DFT results

Calculations on the Sn$_{2}$PbTe$_{3}$(010) surface in Immm (9.5 Å film) with PBEsol yield an electron affinity (EA) of 3.86 eV.
With HSE06+D3, we obtain for a 2D form of MgI$_{2}$ in R$\bar{3}$m (3 layers) an electron affinity (EA) of 2.54 eV.
Calculations on the (11-20) surface of KIrS2 in P-3m1 (14.7 Å film) with MS-PBEl yield an electron affinity (EA) of 2.50 eV.
Calculations on the ReNbS$_{2}$Te$_{2}$(110) surface in Imm2 (5.1 Å film) with HSE06 (remark: doubtful) yield an electron affinity (EA) of 4.67 eV.
With PBEsol, we obtain for the (010) surface of Sr3Cd2P4 in C2/m (8.6 Å film) an electron affinity (EA) of 3.01 eV.
With mBEEF, we obtain for a film with its surfaces parallel to the (110) planes of Ti$_{2}$La$_{2}$O$_{7}$ (about 12 Å thick (on the ordered crystal's own axes)) an electron affinity (EA) of 2.12 eV.
With PBEsol, we obtain for P substituting for Se in a sheet of MoSSe (1 in 12) an electron affinity (EA) of 5.43 eV.
Calculations on the (010) surface of EuF3 in Pnma (10.5 Å film) with HSE06 (remark: doubtful) yield an electron affinity (EA) of 5.68 eV.
With r2SCAN, we obtain for the (11-20) surface of SrBeSbH in P3m1 (4.2 Å film) an electron affinity (EA) of 2.74 eV.
Calculations on the Y$_{2}$OS$_{2}$(001) surface in P2$_{1}$/c (10.1 Å film) with PBEsol yield an electron affinity (EA) of 3.53 eV.
With HISS, we obtain for the Y$_{2}$MgF$_{8}$(001) surface in C2/m (12.9 Å film) an electron affinity (EA) of 0.90 eV.
With HSEsol, we obtain for selenium on the tellurium site in a sheet of ZrTeHI (1 in 9) (remark: doubtful) an electron affinity (EA) of 2.55 eV.